Computed values

HgAlSiSb3 (space group Pm) was studied in r2SCAN+rVV10, where its ρ equals 6.21 g/cm3, its E_hull (compound itself excluded from the hull) equals 55 meV atom⁻¹, its cohesive energy Ec equals 2.97 eV per atom and its density of states at the Fermi level equals 0.14 per eV per atom.
Within r2SCAN meta-GGA, Li2MgCdHfO5 (space group P1) is found to have a mean atomic volume of 10.4 Å^3/atom.